Calculated properties

compound; space group; case; functional; result
HfNF; Pmmn; -; r2SCAN+D4; formation energy from the elements -2.8 eV per atom
HfOs(211) slab; Pm-3m, #221; -; DFT-PBE; workfunction 3.7 eV
SmOsIrP2; P4/nmm, #129; -; DFT-r2SCAN; formation energy from the elements -0.9 eV per atom
gallium-doped germanium with a dopant concentration of 10^20.35 cm⁻³, grown at 900 °C under a hydrogen partial pressure of 10^−2.5 bar; -; -; HSE (25% exact exchange in Si, 33% in Ge) defect energies with mass action; log₁₀ of the hole density in cm⁻³ 20.35
NiIn2(110) slab; Fm-3m, #225; without spin polarization; r2SCAN+rVV10; E_surf 1.2 J/m2
LiPbP3O9; P-1, #2; -; DFT-r2SCAN; magnetization M 0.0 μB per atom
LaRuSb; P4/nmm, #129; -; DFT-r2SCAN; magnetization M 0.0 μB per atom
Ca5S3Cl4; C2/m; Na on Ca's site; the study of a defect (r2SCAN, against HSE06's band edges, with one trapped carrier's self-interaction removed); defect formation energy for a midgap Fermi level, minimized over the allowed atomic chemical potentials -0.11 eV
IrPtSi3; Pnma, #62; -; DFT-r2SCAN; magnetization M 0.0 μB per atom
tribasic sodium phosphate (Na3PO4); P-43n, #218; -; DFT-r2SCAN; computed smallest direct gap 4.60 eV
Mo(100)|MgO|MnO|MnO at −2% strain; -; -; r2SCAN; "φ 2.34 eV; energy of ordering 77.3 meV; film stress 1.79 N/m; separation work 2.40 J/m2"
Cu2WTe4; I-42m, #121; -; DFT-HSE06; computed smallest direct gap 1.29 eV